First-principles data

Compound & Symmetry & Case & Method & Remark & Result \\
\hline
wurtzite GaN & P63mc & vacancy of N, charge +2, spin 1/2, about C3v symmetry, nucleus: N with 4 Ga at 1.90 to 1.97 Å, 1.9 Å from the atom with the most spin, mean of 3 alike & r2SCAN on HSE06 geometries & this charge is never the stable one & quadrupolar coupling constant C$_Q$ for nitrogen-14 0.67 MHz; Voronoi spin population of the atom 0.029 electrons \\
gaseous CoHCl⁻ & - & anion of: chlorohydridocobalt & ωB97M-V//ωB97X-D3(BJ) & - & spin multiplicity of the ground state 3 \\
a-InGaZnO$_4$ with an OH site density of 6.9 sites/nm² & - & Mo(CO)6 adsorbed, supercell area 1.16 nm², p$_{gas}$ = 10 Pa & transition-state theory on rev-vdW-DF2//r2SCAN+rVV10 & not checked against measurements; one patch of a glass that a learned potential made; the slab has a lower form & log10 θ$_{eq}$ of the intact molecule at 250 °C, neglecting reactions -8.0 \\
adsorbed O atom on suspended single-layer penta-PdSe$_2$ & - & - & hybrid DFT (HSE06) & such values missed their lab check & (0/−) defect level above the top of the valence band 2.45 eV; (0/−) defect level below the bottom of the conduction band -0.24 eV; (0/-1) transition level referenced to vacuum -3.53 eV \\
amorphous indium gallium oxide with an atomic In:Ga ratio of 2:1 & - & In atom (bonded to 5 O at 2.04 to 2.24 Å), undefected host, quenched structure no. 1 & r2SCAN with semicore states & such values missed their lab check, which had only other elements; a learned potential made the glass & ¹¹⁵In C_Q 234 MHz \\
loss of one H atom from adsorbed Mo(OH)Cl$_4$ to the surface, forming MoOCl$_4$* and H*, on Si-terminated MoSi$_2$(112) in the tetragonal phase & - & - & harmonic transition-state theory on r2SCAN+rVV10//rev-vdW-DF2 & the same calculation in rev-vdW-DF2 missed its lab check on barriers; the surface itself rearranges & log10 of the backward rate constant in site⁻¹ s⁻¹ at 300 °C and unit coverages 1.3 \\
h-BN-like GaN with 16.7% Lu substitution on the cation sublattice, layers constrained to be planar & - & film constrained in plane to the (0001) net of the wurtzite phase, equibiaxial strain 0%, alloy modeled by one Ga$_{40}$Lu$_8$N$_{48}$ SQS & DFT (r2SCAN) & the same calculation in HSE06 missed its lab check & theoretical E$_g$ (counting any defect levels) 2.05 eV \\
bare Ru(0001) & - & RuO4 adsorbed, 1.01 nm² cell, gas at 10 Pa & transition-state theory on optB88-vdW//r2SCAN+rVV10 & not checked against measurements; a lower, reacted state exists & log10 θ$_{eq}$ of the intact molecule at 250 °C, neglecting reactions 0.0 \\
unsupported (100) nanosheet comprising 5 cationic layers of antipolar Pbca-ZrO$_2$ & - & Miller indices referred to a 10.1 × 5.3 × 5.1 Å cell, clean surface & r2SCAN+rVV10 & not checked against measurements; it may have no barrier to the lower form; only metastable & cation sublattice layer spacing L1–L2 (L1 at the face with the higher vacuum level E$_{vac}$) 2.282 angstrom; cation sublattice layer spacing L2–L3 (L1 at the face with the higher vacuum level E$_{vac}$) 2.714 angstrom; cation sublattice layer spacing L3–L4 (L1 at the face with the higher vacuum level E$_{vac}$) 2.531 angstrom; cation sublattice layer spacing L4–L5 (L1 at the face with the higher vacuum level E$_{vac}$) 2.652 angstrom \\
gas-phase reaction GaMe3(PH3) → GaMe3 + PH3 & - & - & PBE0-D3(BJ) & - & initial-state Ga-P bond length for the ligand that is lost 2.641 angstrom; total Mayer-Wiberg bond order to the leaving ligand 0.45; compliance-based force constant of the bond that breaks 28 N/m; sum of Bader atomic charges over the leaving ligand in the reactant 0.10 e; bond snapping energy (electronic, unrelaxed fragments) 50 kJ mol⁻¹ \\
gas-phase dissociation TiCpMe2⁺ → TiMe2 + Cp⁺ & - & - & ωB97M-V//ωB97X-D3(BJ) & not checked against measurements; unsure, as CCSD(T) disagrees & dissociation energy D_0 5.64 eV \\
polar Pca2₁ phase of Hf$_{0.5}$Zr$_{0.5}$O$_2$ with 6.25 cat.% Gd and compensating vacancies on 1.56% of O sites & - & single-domain (001) epitaxial film at -3% in-plane biaxial strain, single Hf$_{15}$Zr$_{15}$Gd$_2$O$_{63}$ SQS, 1 ∥ long axis, 3 ∥ polarization defined relative to the fluorite phase & DFT (LDA) & not checked against measurements & second-order elastic constant C44 87 GPa; second-order elastic constant C55 94 GPa; second-order elastic constant C66 139 GPa \\
polar orthorhombic (Pca21) Hf0.5Zr0.5O2 with C on 6.25% of the cation sites & - & stress-free, one quasi-random Hf15Zr15C2O64 cell, uniform polarization reversal with oxygen crossing the cation planes, through Pbcm & DFT (LDA) & the same calculation in r2SCAN+rVV10 missed its lab check; real films switch at far lower fields & intrinsic coercive field from the maximum slope of the switching path, forward 32.1 MV/cm; ideal coercive field from the steepest point of the switching energy profile, backward 57.4 MV/cm \\
Pt_Si defect in the first atomic layer of Si-terminated t-WSi$_2$(112) & - & - & rev-vdW-DF2 & this method missed its lab check on pure metals; metastable, as the impurity lies lower away from the site & ΔE$_{sub}$ (Pt from Pt(s), Si to Si(s)) 0.36 eV; ΔE$_{seg}$ (this site minus the equivalent site at 4.4 Å depth) -1.51 eV \\
TiRu & No. 221 & Cu in solid solution, element-rich limits at μ$_i$ = μ$_i$(pure element) or where a vacancy formation energy reaches zero, other compounds neglected & DFT (r2SCAN) & this method missed its lab check; this route is in doubt & Q (V_Ru mechanism, equilibrium, Ru-rich, from the most stable site) 8.40 eV; activation energy for Ru-vacancy-mediated diffusion at equilibrium under Ti-rich conditions, referenced to the most stable site 5.21 eV \\
HfRe2 & P63/mmc & r2SCAN structure & r2SCAN+SOC + Boltzmann transport with a constant relaxation time & the same calculation in r2SCAN missed its lab check on Hall coefficients for a constant mean free path & low-field ordinary Hall constant at 295 K for a field applied along the a direction (positive if hole-like) -0.812 ×10⁻¹⁰ m³/C; normal Hall coefficient at 295 K in a weak magnetic field parallel to c (negative for n-type conduction) 3.23 ×10⁻¹⁰ m³/C; ordinary Hall effect (OHE) coefficient averaged over orientations at 295 K (weak field, negative for electrons) 0.535 ×10⁻¹⁰ m³/C \\